[r2SCAN-D4//ωB97X-D3(BJ)] the gas-phase dissociative ionization e⁻ + GeCl(NH2) → Ge(NH2) + Cl⁺ + 2 e⁻ (remark: not checked against measurements): thermochemical threshold energy at 0 K = 17.23 eV
[B2GP-PLYP-D3(BJ)//ωB97X-D3(BJ)] the gas-phase dissociative ionization e⁻ + Si(O)HBr → Si(O)H + Br⁺ + 2 e⁻ (remark: not checked against measurements): thermochemical threshold energy at 0 K = 15.37 eV
[ωB97M-V//ωB97X-D3(BJ)] Sb(CF3)⁻ formation from gaseous Sb(CF3)2 by electron-induced dipolar dissociation with loss of CF3⁺ (remark: not checked against measurements): thermochemical threshold energy at 0 K = 9.28 eV
[PBE0-D3(BJ)//ωB97X-D3(BJ)] TaCl4⁺ formation from gas-phase TaCl5 (e⁻ + TaCl5 → TaCl4⁺ + Cl + 2e⁻) (remark: not checked against measurements): thermochemical threshold energy at 0 K = 10.77 eV
[r2SCAN-D4//ωB97X-D3(BJ)] Br⁻ formation from gaseous MoBr2(CO)2 by electron-induced ion-pair dissociation, leaving MoBr(CO)2⁺ (remark: not checked against measurements; a ground state's spin is unsure): thermochemical threshold energy at 0 K = 8.15 eV
[CCSD(T)//ωB97X-D3(BJ)] gas-phase dissociative ionization e⁻ + GaMeBr2 → GaBr2⁺ + CH3 + 2 e⁻ (remark: not checked against measurements): thermochemical threshold energy at 0 K = 10.95 eV
[B2GP-PLYP-D3(BJ)//ωB97X-D3(BJ)] H⁻ formation from gaseous CHBrI2 by electron-induced ion-pair dissociation, leaving CBrI2⁺ (remark: not checked against measurements): thermochemical threshold energy at 0 K = 10.77 eV
[B2GP-PLYP-D3(BJ)//ωB97X-D3(BJ)] the gas-phase dissociative electron attachment e⁻ + SbH2(SiMe3) → SbH(SiMe3) + H⁻ (remark: not checked against measurements): thermochemical threshold energy at 0 K = 2.19 eV
[ωB97M-V//ωB97X-D3(BJ)] SiHFCl⁺ formation from gas-phase SiH2FCl (e⁻ + SiH2FCl → SiHFCl⁺ + H + 2e⁻) (remark: not checked against measurements): thermochemical threshold energy at 0 K = 11.92 eV
[PBE0-D3(BJ)//ωB97X-D3(BJ)] dissociative electron ionization of gaseous P(SiH3)2 to SiH3, rearranged P(SiH3)⁺ and 2e⁻ (remark: not checked against measurements): thermochemical threshold energy at 0 K = 10.93 eV
[CCSD(T)//ωB97X-D3(BJ)] CClI + I⁺ + 2e⁻ channel in the electron ionization of gas-phase CClI2 (remark: not checked against measurements): thermochemical threshold energy at 0 K = 11.95 eV
[PBE0-D3(BJ)//ωB97X-D3(BJ)] the gas-phase dissociative electron attachment e⁻ + InHMeCl → InHCl⁻ + CH3 (remark: not checked against measurements): thermochemical threshold energy at 0 K = 0.49 eV
[CCSD(T)//ωB97X-D3(BJ)] gas-phase ion-pair formation e⁻ + Si(nPr)Cl2 → Si(nPr)Cl⁺ + Cl⁻ + e⁻ (remark: not checked against measurements): thermochemical threshold energy at 0 K = 8.09 eV
[r2SCAN-D4//ωB97X-D3(BJ)] gas-phase ion-pair formation e⁻ + GeCl3(OtBu) → GeCl3⁻ + OtBu⁺ (rearranged) + e⁻ (remark: not checked against measurements): thermochemical threshold energy at 0 K = 5.64 eV
[B2GP-PLYP-D3(BJ)//ωB97X-D3(BJ)] dissociative ionization of gaseous Se(OH)2 by electron impact to give Se(OH) + OH⁺ + 2 e⁻ (remark: not checked against measurements): thermochemical threshold energy at 0 K = 15.74 eV
[r2SCAN-D4//ωB97X-D3(BJ)] dissociative electron ionisation of an isolated C2HF3 molecule into CF2⁺, neutral CHF and 2 outgoing electrons, parent molecule: trifluoroethylene: thermochemical threshold energy at 0 K = 15.85 eV
[ωB97M-V//ωB97X-D3(BJ)] gas-phase dissociative electron attachment e⁻ + Ta(OEt)2 → Ta(OEt) + OEt⁻ (remark: not checked against measurements; a ground state's spin is unsure): thermochemical threshold energy at 0 K = 3.84 eV
[B2GP-PLYP-D3(BJ)//ωB97X-D3(BJ)] gas-phase dissociative ionization e⁻ + Ta(vinyl)F4 → Ta(vinyl)F3 + F⁺ + 2 e⁻ (remark: not checked against measurements): thermochemical threshold energy at 0 K = 23.50 eV
[B2GP-PLYP-D3(BJ)//ωB97X-D3(BJ)] gas-phase dissociative ionization e⁻ + BCl2(OiPr) → BCl2 + OiPr⁺ (rearranged) + 2 e⁻ (remark: not checked against measurements): thermochemical threshold energy at 0 K = 11.50 eV
[B2GP-PLYP-D3(BJ)//ωB97X-D3(BJ)] gas-phase dissociative electron attachment e⁻ + TiCp(OMe)3 → TiCp(OMe)2⁻ + OCH3 (remark: not checked against measurements; a ground state's spin is unsure): thermochemical threshold energy at 0 K = 3.91 eV
[B2GP-PLYP-D3(BJ)//ωB97X-D3(BJ)] electron-induced heterolysis La(SH)3 → La(SH)2⁺ + SH⁻ in the gas phase (remark: not checked against measurements): thermochemical threshold energy at 0 K = 7.44 eV
[PBE0-D3(BJ)//ωB97X-D3(BJ)] the gas-phase dissociative ionization e⁻ + W(CO)4(PH3) → W(CO)4 + PH3⁺ + 2 e⁻ (remark: not checked against measurements): thermochemical threshold energy at 0 K = 11.40 eV
[B2GP-PLYP-D3(BJ)//ωB97X-D3(BJ)] Al(OSiH3)⁺ formation from gas-phase AlCl(OSiH3) (e⁻ + AlCl(OSiH3) → Al(OSiH3)⁺ + Cl + 2e⁻) (remark: not checked against measurements): thermochemical threshold energy at 0 K = 11.75 eV
[B2GP-PLYP-D3(BJ)//ωB97X-D3(BJ)] gas-phase dissociative ionization e⁻ + NEtMe → CH3CH2NCH2⁺ + H + 2 e⁻, parent molecule: ethylmethylaminyl radical (remark: not checked against measurements): thermochemical threshold energy at 0 K = 10.25 eV